Computed values

formula & symmetry & system & method & computed energy band gap [eV] & experiment \\
\hline
Si$_3$H & P$\bar{3}$m1 & - & PBEsol0 & 2.22 & - \\
R8 elemental silicon & - & ε_[0001] = -0.5%, uniaxial & SCC-DFTB (tight binding) & 0.70 & unstrained Si (phase not stated): band gap 1.1 eV (indirect, bulk) \\
layered LiCoO2 & R-3m & +1.5% uniaxial strain along [0001], other dimensions held & GW (G0W0@PBE) & 1.88 & - \\
lanthanum yttriate & P3m1 & ε_[1$\bar{1}$00] = +2.4%, uniaxial & LAK & 4.55 & - \\
YSc$_2$AlN$_4$ & I4/mmm & at 6 gigapascals & r2SCAN+D3(BJ)-ATM & 0.71 & - \\
Na2WO4 & Fd-3m & - & r2SCAN meta-GGA & 5.44 & - \\
TiS & P63/mmc & - & PW91 & 0.00 & - \\
MgCd$_3$S$_2$Se$_2$ & P3m1 & - & DFT (PBEsol) & 0.95 & - \\